Computed values

r²SCAN predicts that Cu₃Zn₂O₅ in P4̄m2, #115 has a highest magnetic moment on any atom of 0.60 μ_B, a saturation magnetisation μ_0M_s of 0.00 T and a ferromagnetic stabilization energy relative to the lowest competing magnetic order of -41 meV per magnetic atom. derived from diffusion Monte Carlo on cohesion (with LDA's fixed nodes) and from the RPA on formation and cohesion (on r2SCAN's orbitals) gives chalcopyrite magnesium silicon nitride in I4̄2d, #122 a RPA underestimation of the cohesive energy of 0.19 eV per atom.